DFT results

compound	space group	functional	remark	CBM effective mass [m₀]
Mg2Zn3S4Se	I-4m2	r2SCAN meta-GGA	-	0.22
NaLi2BiBr6	R-3	GGA-PBEsol	-	0.72
CsBe₄As₃	P4/mmm	GGA-PBEsol	-	0.35
Ba₃Ga₂WO₉	P3̄m1	vdW-DF3-opt1	doubtful	1.51
cubic inverse perovskite Sr₃SiO	-	HSE06 hybrid DFT	doubtful: the gap is so narrow that the bands may be inverted	0.06
Ba₂SrO₃	P3̄m1	r2SCAN meta-GGA	-	0.52
Ca₃MgPSbI₂	Pm	TM	-	0.44
CaGeF₆	Fm3̄m	TM	-	0.67